cyclo[CH(SiI)CHCHCHCH]* → cyclo[CH(Si)CHCHCHCH]* + I* on Ni-terminated δ-Ni2Si(100) (axes b < a < c) by harmonic transition-state theory on RPBE//rev-vdW-DF2 → log10 of the forward rate constant in s⁻¹ (200 °C) 10.9, log10 of the forward rate constant in s⁻¹ (300 °C) 11.1, log10 of the forward rate constant in s⁻¹ (400 °C) 11.3, log10 of the backward rate constant in s⁻¹ (300 °C, per site at unit coverages) 3.5
1T-PtSe2 (monolayer, free-standing), defect: V_Pt by r²SCAN+rVV10 (remark: depends on the cell's size; such values missed their lab check) → transition level above valence band (+1/0) 0.22 eV, transition level below conduction band (+1/0) 1.36 eV, transition level relative to the vacuum level (+1/0) -5.73 eV
amorphous InZnO_x (In/Zn = 2/1), In atom (bonded to 5 O; to 6 O without the defect; 2.63 Å from the defect) at an O vacancy (charge +2; the missing O was bonded to 3 In; nearest metals In at 2.1 Å, In at 2.6 Å, In at 3.4 Å, In at 3.5 Å and In at 3.5 Å) by r2SCAN (remark: not checked against measurements; a learned potential made the glass; without the cell's charged background, about 0.2 eV higher per unit of positive charge; with the core hole its sign may differ) → initial-state In 1s binding-energy shift (relative to its element's mean in the defect-free film) 0.19 eV, initial-state In 1s binding-energy shift (relative to the same atom without the defect) 0.59 eV
Si0.5Ge0.5(100)-(2×1), with one H on each dimer atom, reaction Ge-H* + Ge2H6 → Ge-GeH2(GeH3)* + H2, 1.22 nm² cell, gas at 10 Pa by transition-state theory on optB88-vdW//r²SCAN+rVV10 (remark: not checked against measurements; one random arrangement of the alloy) → log10 of the rate constant of desorption of the gaseous product in s⁻¹ (250 °C) 12.4
hydroxylated monoclinic ZrO2(-111), with 4.5 bridging OH per nm², reaction MoCp2H2 → MoH(C5H5)2* + H* (MoCp2H2 = bis(cyclopentadienyl)dihydridomolybdenum), 1.33 nm² cell, gas at 10 Pa by transition-state theory on optB88-vdW//r²SCAN+rVV10 (remark: r2SCAN+rVV10 missed its lab check on sticking probabilities; includes a rearrangement of the surface; with estimated vibrations) → log10 of the rate constant of the reaction from the adsorbed state in s⁻¹ (250 °C) -8.4
amorphous InGaZnO4, Zn atom (bonded to 4 O at 1.85 to 2.07 Å), defect-free, melt-quenched sample 4 by LAK on r²SCAN geometries (remark: such values missed their lab check; a learned potential made the glass) → quadrupole coupling C_Q of ⁶⁷Zn -28.1 MHz
[Cu(C7H4O3)(H2O)4] species in an aqueous medium, octahedral, doublet, ligand bound by 1 carboxyl O and 1 phenolic O; ligand, in any protonation state: salicylate by B3LYP-D4/C-PCM with no outer waters → bond length from Cu to the ligand's phenolic O 1.899 Å, bond length from Cu to the ligand's carboxyl O 1.926 Å, shortest bond length from Cu to water 2.068 Å, longest bond length from Cu to water 2.481 Å
bare W(110), reaction Hf(MeCp)2Me(OMe) → C14H19HfO* + H* (by C-H scission; Hf(MeCp)2Me(OMe) = methoxo(methyl)bis(methylcyclopentadienyl)hafnium) at a full inhibitor layer of pyridine (bound by pyridine → C5H4N* + ½ H2; 4.7 per nm²), less one molecule per cell,, 1.48 nm² cell, gas at 10 Pa by transition-state theory on optB88-vdW//r²SCAN+rVV10 (remark: not checked against measurements; a product has no bond to the surface, and might desorb; the reference layer relaxed to a lower form; with estimated vibrations) → log10 of the reverse rate constant in s⁻¹ (250 °C) 8.1
neutral aqueous hydrolysis of Si(NH2)3–N(CH3)SiH3 (a cluster mimicking SiCN) at the Si–N bond, +3 explicit H2O, pure H2O, associative by ωB97M-V/SMD//B3LYP-D4 (remark: this method missed its lab check; probably overstates the barrier, as another protonated group would leave first; ωB97M-V's Si-N barriers are far below those from measured etch rates) → gas-phase electronic part of the Gibbs energy barrier at 25 °C 41.6 kJ/mol, continuum solvation part of the Gibbs energy barrier at 25 °C 38.0 kJ/mol, zero-point part of the Gibbs energy barrier at 25 °C 0.3 kJ/mol, thermal enthalpy part of the Gibbs energy barrier at 25 °C -6.0 kJ/mol, entropic (-TΔS) part of the Gibbs energy barrier at 25 °C 16.5 kJ/mol
amorphous SiO2 with 4.1 OH per nm², Al atom (in CH3Al; bonded to C, and to 2 O of the surface) of the adsorbed product of the step O-H* + O-AlMe2* → (O)2AlMe* + CH4 (earlier: AlMe3 monomer binds at O-H and loses Me as CH4), coverage 0.69 per nm² by r²SCAN ΔSCF on r²SCAN+rVV10 geometries (remark: not checked against measurements; one small patch, and a learned potential made the glass; the surface is metastable, as it has a lower form; the product may have lower forms) → core-level Al 2p3/2 binding-energy shift (relative to Al bonded to 3 C in gaseous AlMe3) 1.42 eV, initial-state part of the Al 2p3/2 shift (relative to Al bonded to 3 C in gaseous AlMe3) 1.78 eV, final-state (screening) part of the Al 2p3/2 shift (relative to Al bonded to 3 C in gaseous AlMe3) -0.36 eV
Cl_O in amorphous In-Ga-Zn-O (In:Ga:Zn = 2:2:1), charge -1, as a chloride ion, with two electrons trapped near it, with Cl bonded to Ga at 2.22 Å, Zn at 2.32 Å by r2SCAN (remark: a learned potential made the glass) → highest harmonic wavenumber of the defect's atoms, with the host held 314 cm-1, Bader charge of that Cl -0.63 e
gas-phase ion-pair formation e⁻ + CoMe(CO)2 → Co(CO)2⁺ + CH3⁻ + e⁻ by r²SCAN-D4//ωB97X-D3(BJ) (remark: not checked against measurements) → thermochemical threshold energy at 0 K 9.25 eV
a shorted capacitor of tetragonal (P4mm) PbTiO3 (001) between V(001) electrodes, 16 cation planes thick, ending in TiO2 below and PbO above, bcc V strained to fit the film, abrupt single-domain model, polarized toward the top interface by PBEsol on r²SCAN+rVV10 geometries (remark: the same calculation in HSE06 missed its lab check; the electrode is strained by up to 7.9%; carriers spilled into the film in r2SCAN+rVV10, so barriers and fields reflect a pinned band edge, not the interface) → electron barrier (interface that the polarization points away from) -0.06 eV, electron barrier (interface that the polarization points toward) 0.02 eV, hole barrier (interface that the polarization points away from) 1.79 eV, hole barrier (interface that the polarization points toward) 1.70 eV
gas-phase dissociation HfBr(NMe2)⁺ → HfBr⁺ + NMe2 by ωB97M-V//ωB97X-D3(BJ) (remark: not checked against measurements; spin-contaminated) → dissociation energy at 0 K 4.37 eV
isolated system of one neutral fluorine atom and one neutral xenon atom, lowest-energy state found, classical scattering from the repulsive branch, as a function of c.m. collision energy by scalar-relativistic MP2 (remark: not checked against measurements) → momentum-transfer cross section (at 100 eV) 3.31 Å², momentum-transfer cross section (at 300 eV) 2.04 Å², momentum-transfer cross section (at 1000 eV) 0.993 Å², momentum-transfer cross section (at 3000 eV) 0.461 Å²
InAs (space group F-43m) doped with 2.8×10²⁰ cm⁻³ Sn occupying 1.56% of the In sublattice, non-SOC calculation, ordered array of charge-neutral dopants, undoped r2SCAN+rVV10 cell parameters by TASK on r²SCAN geometries (remark: the same calculation in HSE06 missed its lab check) → calculated change in the band gap (undoped host with as many electrons in jellium) -0.011 eV